Simulation summary

formula, space group, method, remark, ΔE_f [eV/atom]
Cs₂RbCoO₆, "Fm3̄m, no. 225", r2SCAN, -, -0.9
RuPdSi, "P4/nmm, no. 129", SevenNet-0 (machine-learned potential), doubtful: it relaxed to a cell whose proportions differ from the given one's by over 8%, -0.5
KGaSe₂, "I4̄2d, no. 122", vdW-DF3-opt1, -, -0.9
ordered InSb₀.₅As₀.₅, "P4̄m2, no. 115", SevenNet-l3i5+D3(BJ) (machine-learned potential), -, -0.1
Ni₃Li, "I4/mmm, no. 139", LDA, doubtful: it includes the strain energy of another functional's geometry, 0.1
Mg₄SSe₂Te, "I4̄2m, no. 121", HSE06, -, -1.3
Zr₅NbC₅, "C2/m, no. 12", optB88-vdW, doubtful: it includes the strain energy of another functional's geometry, -0.9
Fe6NiIrAl8, I4/mmm, PBEsol, -, -0.5